Computed values

Crystal & Symmetry & System & Functional & Calculated energy gap [eV] \\
\hline
ordered Sc₀.₄In₀.₆N & R3m, rhombohedral & (11-20) face, slab thickness = 7.0 Å & hybrid DFT (HSE06) & 1.87 \\